When interstitial H near the interface of amorphous Al2O3 on amorphous InGa3Zn2O8 (1.9 Å into the amorphous Al2O3 from interface 1, bonded to 1 O at charge +1, bonded to 1 Ga at charge -1, Fermi level at the VBM of amorphous InGa3Zn2O8, against H2 molecules) is calculated with r2SCAN (remark: one site in one model; the H stays a proton, with its electrons on the stack's own atoms; not checked against measurements), the formation energy of the 0 charge state is 0.91 eV. We ran optB88-vdW//rev-vdW-DF2 on BHOCH(CH2N(CH3)2)(CH3) on Cu(111) (remark: the same calculation in rev-vdW-DF2 missed its lab check) and found that its formation energy with gas-phase BH3, H2O, CH4, NH3 and H2 molecules as reference is 2.17 eV. We ran HSE06 on Re_Mo in free-standing monolayer Janus 2H-MoSSe (remark: such sites, shapes and spins missed their lab check) and found that its net spin magnetic moment (q = +1) is 0.0 Bohr magnetons, its shortest Re–S interatomic distance at charge +1 is 2.37 angstrom, its net atomic charge of Re from Bader analysis, charge state +1 is 0.86 e, its net spin magnetic moment (q = 0) is 1 Bohr magnetons, its shortest Re–S interatomic distance at charge 0 is 2.35 angstrom and its net atomic charge of Re from Bader analysis, charge state 0 is 0.89 e. We ran r2SCAN ΔSCF on r2SCAN+rVV10 geometries on an F atom (bonded to C, and to Al of the surface) of intact adsorbed hexafluorobutadiene on clean (0001) face of Al2O3 in the alpha phase (coverage 0.73 per nm²) (remark: not checked against measurements) and found that its ΔEb(F 1s) relative to the C-bound F site in an isolated C4F6 molecule (1.35 Å from its non-H neighbor) is -0.39 eV, its initial-state part of the F 1s shift (relative to F bonded to C in gaseous C4F6, 1.35 Å from its heavy neighbour) is 1.02 eV and its final-state (screening) part of the F 1s shift (relative to F bonded to C in gaseous C4F6, 1.35 Å from its heavy neighbour) is -1.41 eV. When the dissociative attachment of a free electron to InF3 (gas phase, products InF2⁻ and F) is calculated with ωB97M-V//ωB97X-D3(BJ) (remark: not checked against measurements), the reaction threshold energy from thermochemistry at 0 K is 1.19 eV. When cyclo[CH2CH2CH2CH2CHCH] adsorbed on W(110) is calculated with detailed balance with unit sticking on rev-vdW-DF2 (remark: this method missed its lab check on binding energies), the log10 of the rate constant for desorption in s⁻¹ at 200 °C is -2.4, the log10 of the rate constant for desorption in s⁻¹ at 300 °C is 1.1 and the log10 of the rate constant for desorption in s⁻¹ at 400 °C is 3.6. We ran optB88-vdW//rev-vdW-DF2 on CH3CCH* → CH3CC* + H* on the Si-terminated NbSi2(10-12) surface (remark: the same calculation in rev-vdW-DF2 missed its lab check) and found that its reaction barrier measured from the adsorbed reactant is 1.23 eV and its transition-state energy relative to the gas-phase reactant is -1.27 eV. We ran transition-state theory on optB88-vdW//r2SCAN+rVV10 on H2O adsorbed on a full inhibitor layer of aniline (bound by aniline + OH* → C6H6N* + H2O; 2.7 per nm²) on amorphous MoO3 slab with a surface OH density of 4.1 per nm², modeling the native oxide on molybdenum (1.46 nm² cell) (remark: r2SCAN+rVV10 missed its lab check on layers' densities and losses; one patch of a glass that a learned potential made) and found that its Arrhenius activation energy for molecular desorption (250 °C) is 0.42 eV, its log10 of the first-order rate constant for molecular desorption in s⁻¹ at 150 °C is 11.4, its log10 of the first-order rate constant for molecular desorption in s⁻¹ at 250 °C is 12.3 and its log10 of the first-order rate constant for molecular desorption in s⁻¹ at 350 °C is 13.0. When an O atom (bonded to 1 In and 2 Ga at 1.84 to 2.32 Å) in a-InGaZnO4 (low density, 5.53 g/cc) (defect-free, quenched sample 2) is calculated with HSE06 on r2SCAN geometries (remark: such values missed their lab check; a learned potential made the glass), the nuclear quadrupole coupling constant C_Q of ¹⁷O is 6.03 MHz. We ran transition-state theory on rev-vdW-DF2 on r2SCAN+rVV10 geometries on one H2 molecule in boron-doped amorphous silica (4 B per 15 Si, Si30B8O72 supercell) (remark: not checked against measurements; the glass is a bond-switching model; uncertain by an order of magnitude or more; a real film may be far more permeable; in some cells one of the path's saddles is unconfirmed, so the barrier may be too low) and found that its log10 P (P in mol m⁻¹ s⁻¹ Pa⁻¹, dilute gas, 25 °C, median of 5 cells) is -19.9, its log10 P (P in mol m⁻¹ s⁻¹ Pa⁻¹, dilute gas, 200 °C, median of 5 cells) is -17.3, its log10 P (P in mol m⁻¹ s⁻¹ Pa⁻¹, dilute gas, 400 °C, median of 5 cells) is -16.0 and its log10 P (P in mol m⁻¹ s⁻¹ Pa⁻¹, dilute gas, 900 °C, median of 5 cells) is -14.5. We ran r2SCAN + transition-state theory with r2SCAN vibrations on orthorhombic Cu3Al (space group No. 59) (0.2 at.% excess Cu, with the a axis shorter than b) (remark: this method missed its lab check on diffusion in compounds; leaves out a mechanism that could be faster; a lower path may exist) and found that its Arrhenius activation energy of the c-axis mass-transport diffusion coefficient of Cu (not the tracer coefficient) at 300 °C is 2.03 eV, its log10 of the mass-transport (non-tracer) diffusion coefficient of Cu along the c axis in cm²/s at 100 °C is -28.3, its log10 of the mass-transport (non-tracer) diffusion coefficient of Cu along the c axis in cm²/s at 300 °C is -18.6, its log10 of the mass-transport (non-tracer) diffusion coefficient of Cu along the c axis in cm²/s at 400 °C is -16.0, its pre-exponential factor of the net-transport (non-tracer) diffusion coefficient of Cu along the c axis is 0.2 cm²/s and its activation volume for net-transport (non-tracer) diffusion of Cu along the c axis is 0.88 atomic volumes. We ran LAK on r2SCAN geometries on a Zn atom (bonded to 4 O; 3.68 Å from the defect) at an O vacancy (charge 0; the missing O was bonded to 2 In, 1 Ga and 1 Zn; nearest metals Ga at 1.8 Å, In at 2.1 Å, In at 2.1 Å, Zn at 2.5 Å and Ga at 3.5 Å) in amorphous oxide with a metal composition of In:Ga:Zn = 5:1:3 (remark: such values missed their lab check; a learned potential made the glass; the sign means little, as η is near 1) and found that its zinc-67 quadrupolar coupling C_Q is 16.8 MHz. When the N_O defect in a-In-Ga-Zn-O with a cation ratio of In:Ga:Zn = 2:3:1 (at an O site originally bonded to Ga at 1.84 Å, Ga at 1.85 Å, In at 2.16 Å) is calculated with DD-PBE0 (remark: a learned potential made the glass; not checked against measurements, and a related check on crystals missed; a single hole may be bound too weakly; one site in one model), the transition level ε(1+/0) measured down from the CBM is 2.32 eV, the transition level ε(0/1−) measured down from the CBM is 1.32 eV, the transition level ε(1+/0) measured from the VBM is 1.43 eV and the transition level ε(0/1−) measured from the VBM is 2.43 eV. When Ca on C's site in C (space group Fd-3m) (charge -2, no free-carrier scattering, 1e20 defects/cm³) is calculated with HSE06 (partly with r2SCAN force constants) + T-matrix and Boltzmann transport (remark: the same calculation in r2SCAN missed its lab check on dopants that give free carriers; from a small supercell, whose images affect the defect strongly), the decrease in the lattice contribution to the thermal conductivity at 300 K is 81 % and the thermal resistivity increment ΔW (300 K) is 1.6 m K/kW. We ran r2SCAN-D4//ωB97X-D3(BJ) on the gas-phase dissociation MoCp(NH2)2 → Mo(NH2)2 + Cp (remark: not checked against measurements; a ground state's spin is unsure) and found that its 0 K bond dissociation energy is 3.25 eV. We ran B3LYP-D4/C-PCM on the intermediate in the aqueous cleavage of the Si-C bond of Si(OH)3-CH2SiH3 (a cluster model of SiC or SiCO) by HF2⁻ (3 further explicit waters, etchant at 1 mol/L, associative path; at this point: adduct) and found that its internuclear distance of the scissile Si–C bond to the leaving group is 1.873 angstrom, its silicon–fluorine distance in the new bond is 1.788 angstrom and its angle θ between the newly formed bond and the bond to the leaving group (LG) is 91 °.